Simulation summary

When unstrained GaAs (F-43m) is measured, the Young's modulus is 118 GPa. When unstrained GaAs (phase not stated) is measured, the shear modulus is 46.6 GPa (isotropic average). PBEsol gives wurtzite gallium arsenide [P6<sub>3</sub>mc] (keeping the AlAs lattice) a VRH shear modulus G of 42.36 GPa, an isotropic Young's modulus in the Voigt–Reuss–Hill (VRH) scheme of 104.8 GPa, an elastic constant C<sub>11</sub> of 128.4 GPa, an elastic constant C<sub>12</sub> of 41.77 GPa and an elastic constant C<sub>13</sub> of 26.65 GPa.